{"formula": "Pb₂SeTe", "sg": "Pmn2₁", "case": "(100) surface, 11.4 Å thick film", "xc": "TM", "electron affinity (EA) [eV]": 3.98}
{"formula": "RbNaMgO₂", "sg": "C2/c", "case": "(001) surface, 6.9 Å thick film", "xc": "GGA-PBEsol", "electron affinity (EA) [eV]": 2.00}
{"formula": "Ag₂GeS₃", "sg": "Cc", "case": "(010) surface, 18.1 Å thick film", "xc": "rev-vdW-DF2", "electron affinity (EA) [eV]": 4.84}
{"formula": "SiSn", "sg": "Pnnm", "case": "(100) surface, hydrogen-terminated film, 12.0 Å thick", "xc": "r²SCAN", "electron affinity (EA) [eV]": 3.56}
{"formula": "CsCdInP₂", "sg": "C2/m", "case": "(100) surface, 13.7 Å thick film", "xc": "GGA-PBEsol", "electron affinity (EA) [eV]": 2.95}
{"formula": "MgHg₄SeTe₄", "sg": "Imm2", "case": "(010) surface, 4.6 Å thick film", "xc": "DFT-LDA", "electron affinity (EA) [eV]": 4.06}
{"formula": "CsVI₃", "sg": "P6₃/mmc", "case": "(10-10) surface, 20.7 Å thick film", "xc": "GGA-PBEsol", "remark": "not the ground state", "electron affinity (EA) [eV]": 2.61}
{"formula": "ScInGa2N4", "sg": "C2/m", "case": "(010) surface, 6.3 Å film", "xc": "DFT-LDA", "electron affinity (EA) [eV]": 4.40}
{"formula": "KLiTlSb", "sg": "R3m", "case": "(11-20) surface, 9.4 Å thick film", "xc": "rSCAN", "electron affinity (EA) [eV]": 2.94}
{"formula": "LaCrF6", "sg": "Fm-3m", "case": "(001) surface, 8.4 Å film", "xc": "PBEsol+U", "electron affinity (EA) [eV]": 4.50}
{"formula": "iron trialuminide (FeAl₃)", "sg": "P4₂/mnm", "case": "(001) surface, 15.7 Å thick film", "xc": "GGA-PBEsol", "electron affinity (EA) [eV]": 3.85}
{"formula": "LiLa₂SbO₆", "sg": "P2₁/c", "case": "(010) surface, 11.5 Å thick film", "xc": "GGA-PBEsol", "electron affinity (EA) [eV]": 3.42}
{"formula": "HfZrTi₂S₈", "sg": "C2/m", "case": "freestanding sheet, 2-layer", "xc": "HISS", "electron affinity (EA) [eV]": 5.47}
{"formula": "Si₄C₃Ge", "sg": "Pmn2₁", "case": "(100) surface, 8.0 Å thick film", "xc": "DFT-LDA", "electron affinity (EA) [eV]": 4.76}
{"formula": "FrCuAs", "sg": "C2/m", "case": "(010) surface, 6.2 Å thick film", "xc": "r²SCAN+D3(BJ)-ATM+SOC", "electron affinity (EA) [eV]": 2.94}
{"formula": "Na₃HoCl₆", "sg": "P2₁/c", "case": "(010) surface, 3.6 Å thick film", "xc": "HSE", "electron affinity (EA) [eV]": 3.67}